Within PBEsol, NaGaSb (space group C2/m) is found to have a lowest ω_opt(Γ) (< 0 if imaginary) of 53.52 cm⁻¹.
ilmenite-type ZnSiO3 (space group R-3) (+2.4% uniaxial strain along [0001]) was studied in r2SCAN, where its strain energy E_s equals 4.423 meV per atom and its uniaxial stress (tension positive) equals 6.729 GPa.